{"compound": "tetragonal Ti2TaNbC4", "space_group": "P4mm", "system": "(110) face, film 11.0 angstroms in thickness", "method": "DFT (r2SCAN)", "surface energy [J/m2]": 1.68}
{"compound": "hexagonal HfMoAs", "space_group": "P-62m", "system": "(10-10) face, film 18.3 angstroms in thickness", "method": "DFT (r2SCAN)", "surface energy [J/m2]": 2.12}
{"compound": "Ti3MoN2", "space_group": "C2/m", "system": "(100) surface, 8.5 Å film", "method": "hybrid DFT (HSE06)", "remark": "doubtful: it includes the strain energy of another functional's geometry", "surface energy [J/m2]": 1.78}
{"compound": "orthorhombic Ba3Ga2Ge2", "space_group": "Immm", "system": "(010) face, film 5.0 angstroms in thickness", "method": "PET-OMat-S (machine-learned potential)", "surface energy [J/m2]": 0.44}
{"compound": "hexagonal RbNiBr3", "space_group": "P63/mmc", "system": "(11-20) face, film 10.9 angstroms in thickness", "method": "r2SCAN+rVV10", "remark": "not the ground state; doubtful: it includes the strain energy of another functional's geometry", "surface energy [J/m2]": 0.24}
{"compound": "orthorhombic VAlF5", "space_group": "Immm", "system": "(001) face, film 7.6 angstroms in thickness", "method": "hybrid DFT (HSE06)", "surface energy [J/m2]": 0.94}
{"compound": "tetragonal Li2AgAsS4", "space_group": "I-42m", "system": "(100) face, film 13.9 angstroms in thickness", "method": "MACE-MPA-0+D3(BJ) (machine-learned potential)", "surface energy [J/m2]": 0.70}
{"compound": "orthorhombic SnGeO4", "space_group": "Pmmm", "system": "(100) face, film 7.6 angstroms in thickness", "method": "BEEF-vdW", "remark": "doubtful: it includes the strain energy of another functional's geometry", "surface energy [J/m2]": 1.58}